O<sub>2</sub>_i molecule in a-In-Ga-Zn-O at an In:Ga:Zn atomic ratio of 1:1:2, charge 0, as a triplet O2 molecule, with O bonded to no metal, and O bonded to Zn at 2.46 Å by r²SCAN (remark: a learned potential made the glass) -> bond distance R_O–O 1.212 angstrom, maximum harmonic wavenumber ν̃_max of the defect atoms, host held fixed 1521 cm⁻¹, mean Bader charge on those oxygen atoms -0.07 e
O_i in a-InGaZnO<sub>4</sub> (quench rate 270 K/ps), charge 0, as a peroxide ion, with O bonded to Zn at 2.00 Å, In at 2.07 Å, Ga at 2.30 Å, and O bonded to Ga at 1.95 Å, In at 2.31 Å, In at 2.56 Å by r²SCAN (remark: a learned potential made the glass) -> bond distance R_O–O 1.518 angstrom, maximum harmonic wavenumber ν̃_max of the defect atoms, host held fixed 828 cm⁻¹, mean Bader charge on those oxygen atoms -0.72 e
O interstitial in 1:4:1 (In:Ga:Zn) amorphous In-Ga-Zn oxide, charge 0, as a peroxide ion, with O bonded to In at 2.19 Å, In at 2.19 Å, and O bonded to Ga at 1.87 Å, In at 2.27 Å by r²SCAN (remark: a learned potential made the glass) -> bond distance R_O–O 1.465 angstrom, maximum harmonic wavenumber ν̃_max of the defect atoms, host held fixed 901 cm⁻¹, mean Bader charge on those oxygen atoms -0.70 e
O<sub>2</sub>_i molecule in a-In-Ga-Zn-O at an In:Ga:Zn atomic ratio of 1:2:1, charge -1, as a superoxide ion, with O bonded to Ga at 2.14 Å, In at 2.39 Å, and O bonded to Ga at 2.23 Å by r²SCAN (remark: a learned potential made the glass) -> bond distance R_O–O 1.314 angstrom, maximum harmonic wavenumber ν̃_max of the defect atoms, host held fixed 1212 cm⁻¹, mean Bader charge on those oxygen atoms -0.39 e
O interstitial in an amorphous In-Ga mixed oxide (In:Ga = 2:1 by moles of metal), charge 0, as a peroxide ion, with O bonded to Ga at 1.98 Å, In at 2.26 Å, and O bonded to In at 2.22 Å, In at 2.24 Å by r²SCAN (remark: a learned potential made the glass) -> bond distance R_O–O 1.480 angstrom, maximum harmonic wavenumber ν̃_max of the defect atoms, host held fixed 883 cm⁻¹, mean Bader charge on those oxygen atoms -0.73 e
interstitial O in amorphous In-Ga oxide (In:Ga = 1:2), charge 0, as a peroxide ion, with O bonded to Ga at 2.01 Å, Ga at 2.10 Å, In at 2.45 Å, and O bonded to Ga at 1.94 Å, In at 2.33 Å by r²SCAN (remark: a learned potential made the glass) -> bond distance R_O–O 1.467 angstrom, maximum harmonic wavenumber ν̃_max of the defect atoms, host held fixed 936 cm⁻¹, mean Bader charge on those oxygen atoms -0.72 e
(O<sub>2</sub>)_i in a-InZnO (In:Zn = 1:3), charge -1, as a superoxide ion, with O bonded to Zn at 2.30 Å, and O bonded to Zn at 2.03 Å, Zn at 2.09 Å by r²SCAN (remark: a learned potential made the glass) -> bond distance R_O–O 1.319 angstrom, maximum harmonic wavenumber ν̃_max of the defect atoms, host held fixed 1189 cm⁻¹, mean Bader charge on those oxygen atoms -0.41 e
self-trapped holes (a peroxide at charge +2) in amorphous In-Ga oxide (In:Ga = 1:5), charge +2, as a peroxide ion, with O bonded to Ga at 1.89 Å, Ga at 1.99 Å, and O bonded to Ga at 2.07 Å, Ga at 2.19 Å, In at 2.29 Å by r²SCAN (remark: a learned potential made the glass) -> bond distance R_O–O 1.476 angstrom, maximum harmonic wavenumber ν̃_max of the defect atoms, host held fixed 875 cm⁻¹, mean Bader charge on those oxygen atoms -0.70 e